DFT results

According to DFT (PBEsol), Mn incorporated on the Ni sublattice (site 3 of 3) in CuNiS2 (space group P3m1, no. 156) (substituted fraction x = 1/9) has a near-Fermi-level density of states (DOS, window half-width ≈ 0.4 eV) of 0.480 states/eV per atom, a spin polarisation near the Fermi level of 6.75 % and a largest local spin magnetic moment μ_spin of 2.818 μB.
At the vdW-DF-cx level, ScInN2 (010) (space group C2/m, no. 12) (slab thickness = 4.8 Å) shows a WF of 3.90 eV.
According to DFT (PBE), RhCoAs (010) (space group Pnma, no. 62) (slab thickness = 5.7 Å) has a near-Fermi-level density of states (DOS, window half-width ≈ 0.2 eV) of 1.027 states/eV per atom, a spin polarisation near the Fermi level of -37.62 % and a largest local spin magnetic moment μ_spin of 0.852 μB.
According to rev-vdW-DF2, a sheet of VOCl (space group Pmmn) (1 layer) has an E_f of -1.94 eV per atom.
According to MACE-MPA-0 (machine-learned potential), Zr incorporated on the Ta sublattice in TaMo4 (space group I4/m, no. 87) (substituted fraction x = 1/5) has a substitution energy E_sub of 0.46 eV.
At the r2SCAN meta-GGA level, P incorporated on the Se sublattice in a sheet of HfSeTe (doped with 25% phosphorus, biaxially strained in-plane by +2.4%) shows a WF of 5.87 eV.
At the DFT-LDA level, the neutral Li interstitial in Si2CGe (space group R3m, no. 160) (relative to the pure elements, supercell of 32 atoms) shows a ΔE_f of 1.05 eV.
According to WC, a sheet of Pb2SO has a CBM depth below vacuum of 2.86 eV.
According to DFT-LDA, the (11-20) surface of InGaAlP3 (space group P3m1) (4.0 Å film) has a calculated band gap of 1.88 eV.
According to HSE06 hybrid DFT, a neutral O-site vacancy (next to 2 Li and 4 Mg) in LiMg6MnO8 (space group P4/mmm, no. 123) (32-atom supercell) has a total magnetic moment per cell of 8.61 μB and a largest local spin magnetic moment μ_spin of 3.899 μB.
At the DFT (PBE) level, boron nitride (110) (space group F-43m, no. 216) (slab thickness = 5.1 Å) shows a CBM depth below vacuum of 3.89 eV. Experimentally, BN (cubic, F-43m) has an electron affinity of -0.3 eV.
According to DFT (PBEsol), SnSiGe2 (space group P-4m2, no. 115) has a B_0 of 64 GPa.